{"formula": "HfSn3O8", "sg": "P2/m, no. 10", "case": "bands: hse06, direction: fastest, kelvin: 300, field: 300, length: 50", "xc": "ensemble Monte Carlo (on r2SCAN's valleys corrected by HSE06)", "average electron velocity over the first 50 nm at 300 kV/cm [10⁷ cm/s]": 2.07, "electron drift mobility in the field direction from Monte Carlo simulation [cm²/(V s)]": 280}
{"formula": "In7Sb3Te6", "sg": "F222, no. 22", "xc": "hybrid DFT (HSE06)", "V/N [Å³ per atom]": 37}